Simulation summary

Compound  Symmetry  System  Functional  Remark  Result
Nb1 Si2  P6222, No. 180  vacancy-mediated migration of Sn, on Si's site, paired with a vacancy of Si  r2SCAN  -  q_Bader(Sn) at the transition state -0.15 e; m_Sn at the TS 0 μB; relaxation volume ΔV_rel at the transition state 10.4 Å³; shortest Sn-Si interatomic distance at the saddle point 2.63 Å; shortest Sn-Nb interatomic distance at the saddle point 2.68 Å
wurtzite ZnO  P63mc  Ag on Zn's site next to Sn on Zn's site, charge +1, atom: Sn with 5 O at 1.97 to 2.11 Å, part of the defect  r2SCAN  -  net Bader charge on Sn in the ground state 2.40 e
HfN  Fm-3m  Sn migration by the vacancy mechanism, on N's site, paired with a vacancy of N  r2SCAN  -  Bader charge on Sn in the most stable configuration -1.46 e; Sn magnetic moment in the lowest-energy configuration 0 μB; ΔV_rel (ground state) 22.0 Å³; closest Sn-Hf contact in the lowest-energy structure 2.52 Å; closest Sn-N contact in the lowest-energy structure 3.19 Å
additional tin atom in the amorphous Ta3N5 matrix  -  charge +3, mean over cells' lowest sites  r2SCAN  a learned potential made the glass; charge or spin leaves the guest in some cells  net Bader charge of Sn 2.01 e; total spin magnetic moment 1 μB
N1 Ti1  Fm-3m, No. 225  Sn_i migration  r2SCAN  -  q_Bader(Sn) at the transition state 1.21 e; m_Sn at the TS 0 μB; relaxation volume ΔV_rel at the transition state 33.1 Å³; shortest Sn-N interatomic distance at the saddle point 2.00 Å; shortest Sn-Ti interatomic distance at the saddle point 2.30 Å
alpha-SnO  P4/nmm, No. 129  In–Y complex (InSn–YSn), charge 0  r2SCAN  -  atoms-in-molecules (AIM) charge of one tin atom 4.2 Å from the defect's center 1.29 e; average net Bader charge of 2 tin atoms at a distance of 4.6 Å from the defect centre 1.32 e; atoms-in-molecules (AIM) charge of one tin atom 4.7 Å from the defect's center 1.32 e; atoms-in-molecules (AIM) charge of one tin atom 4.8 Å from the defect's center 1.32 e; atoms-in-molecules (AIM) charge of one tin atom 5.3 Å from the defect's center 1.32 e
TiSi  Pnma  added Sn atom, having taken the site of one Si, which it pushed off  r2SCAN  -  Sn Bader charge -0.90 e; Sn magnetic moment 0 μB; relaxation volume ΔV_rel 28.3 Å³; shortest Sn-Si interatomic distance 2.55 Å; shortest Sn-Ti interatomic distance 2.64 Å